DFT results

| crystal | system | method | remark | result |
|---|---|---|---|---|
| 2×1 reconstruction of the clean Ge(001) surface | reaction SiH2Cl2(g) → SiHCl2* + H* (dissociative adsorption) at neighbouring atoms of two dimers in one row (bare Ge and bare Ge), lateral cell area of 2.56 nm² | r2SCAN+rVV10 | - | Si-Ge distance at the transition state (a bond that the reaction forms) 2.70 Å; H-Ge distance at the transition state (a bond that the reaction forms) 1.89 Å; Si-H distance at the transition state (a bond that the reaction breaks) 1.64 Å; lower bound on the transition state's imaginary frequency 100 cm-1 |
| clean (2×1)-reconstructed Si0.75Ge0.25(001) under −1.0% epitaxial strain, matched to Si | reaction SiH3CH3(g) → SiH2CH3* + H* (dissociative adsorption; SiH2CH3 goes to the Ge atom and H to the Si atom) at the two atoms of one dimer (bare Si and bare Ge), lateral cell area of 2.36 nm² | r2SCAN+rVV10 | one random arrangement of the alloy | Si-Ge distance at the transition state (a bond that the reaction forms) 2.74 Å; H-Si distance at the transition state (a bond that the reaction forms) 1.56 Å; Si-H distance at the transition state (a bond that the reaction breaks) 1.85 Å; lower bound on the transition state's imaginary frequency 203 cm-1 |
| hydrogen-covered Si0.5Ge0.5 (001) surface with 2×1 periodicity, apart from the reaction site, with in-plane lattice constrained to silicon (ε = −2.0%) | reaction Si2H6(g) → SiH3* + SiH3* (dissociative adsorption) at the two atoms of one dimer (bare Ge and bare Ge), lateral cell area of 2.36 nm² | r2SCAN+rVV10 | one random arrangement of the alloy | Si-Ge distance at the transition state (a bond that the reaction forms, shorter of two) 2.77 Å; Si-Ge distance at the transition state (a bond that the reaction forms, longer of two) 3.37 Å; Si-Si distance at the transition state (a bond that the reaction breaks) 2.50 Å; lower bound on the transition state's imaginary frequency 109 cm-1 |
| 2×1 reconstruction of the clean Ge(001) surface | reaction SiH3CH3(g) → SiH2CH3* + H* (dissociative adsorption; SiH2CH3 goes to the Ge atom and H to the B atom) at the two atoms of one dimer (bare Ge and bare B), lateral cell area of 2.56 nm² | r2SCAN+rVV10 | the saddle covers only a later part of the step; the saddle may be that of another motion | Si-Ge distance at the transition state (a bond that the reaction forms) 2.63 Å; H-B distance at the transition state (a bond that the reaction forms) 1.22 Å; Si-H distance at the transition state (a bond that the reaction breaks) 1.93 Å; lower bound on the transition state's imaginary frequency 73 cm-1 |